Simulation summary

tetragonal Cs₂EuBr₂Cl₂ in #139 / r2SCAN+rVV10 / hole effective mass in the ab plane 11 m_e
orthorhombic Pd₈Bi₂Sb in #71 / r2SCAN meta-GGA / formation energy from the elements -0.28 eV/atom
monoclinic Zr₅TaC₆ in #12 / r2SCAN meta-GGA / occupation n_4d per Zr atom 2.8 / occupation n_5d per Ta atom 3.5 / occupation n_2p per C atom 3.3 / occupied C 2p band centre relative to EF -3.18 eV
cubic Pa₆NCl₁₅ in #229 / r2SCAN+rVV10 / effective density of states in the valence band at 300 K 1.5e+20 per cm³ / valence-band separation Ev1 − Ev2 within the VBM spin channel 0.00 eV / depth of the opposite-spin valence-band top below the VBM 0.08 eV
cubic Dy₂Tc₂O₇ in #227 / r2SCAN meta-GGA / Vzz at the Tc nucleus 8.53 ×10²¹ V/m² / technetium electric field gradient (EFG) asymmetry parameter 0.06 / magnitude of CQ(Tc) 26.6 MHz / highest ν_NQR(Tc) 4.44 MHz
cubic TlUF₆ in #225 / r2SCAN+U shifted to the HSE06 gap / static refractive index n(0) 1.44 / optical permittivity ε_opt 2.08 / index of refraction at 589 nm 1.46 / V-number 36 / direct absorption edge (α = 1 μm⁻¹) 5.39 eV / calculated E_onset − Eg 1.04 eV
defect chalcopyrite HgIn₂Te₄ in #82 / r2SCAN+rVV10 / effective mass of electrons in the (001) plane 0.099 m_e / electron effective mass along the c axis 0.16 m_e
monoclinic Ni₃Ru₂Pt₄ in #12 / r2SCAN meta-GGA / ρλ along the worst axis 14.6 ×10⁻¹⁶ Ω m² / charge-current spin polarization Pj 2 %
tetragonal CaLaRh₂N₂ in #115 / r2SCAN meta-GGA / C_abs/V of a small sphere in water (400–700 nm) 28 μm²/μm³ / C_abs/V of a small sphere in water (700–1350 nm) 6.8 μm²/μm³
hexagonal Mg₂RuSi in #194 / r2SCAN meta-GGA / ρλ along the worst axis 18.1 ×10⁻¹⁶ Ω m²
orthorhombic SmNiSi₃ in #65 / r2SCAN meta-GGA / ρλ along the worst axis 48.2 ×10⁻¹⁶ Ω m²
tetragonal VW₂Mo₅ in #139 / r2SCAN meta-GGA / Im ε_inter at ħω = 3 eV 23 / Im ε_inter at ħω = 5 eV 22
monoclinic Tl₅PaTe₄ in #12 / r2SCAN+rVV10 / net magnetic moment μ 0.00 μ_B/atom
Sc4GeCAs in I4mm / r2SCAN meta-GGA / avg. Bader vol. (Sc) 11.5 Å³ / avg. Bader vol. (Ge) 35.5 Å³ / avg. Bader vol. (C) 15.6 Å³ / avg. Bader vol. (As) 34.6 Å³
orthorhombic Ce₃NiGe₂ in #62 / r2SCAN meta-GGA / Vzz at the Ni nucleus 8.15 ×10²¹ V/m² / nickel electric field gradient (EFG) asymmetry parameter 0.29 / magnitude of CQ(Ni) 31.9 MHz / highest ν_NQR(Ni) 16.2 MHz
hexagonal Ca₃Mg₂Pd₃ in #193 / r2SCAN meta-GGA / Im ε_inter at ħω = 3 eV 6.0 / Im ε_inter at ħω = 5 eV 3.3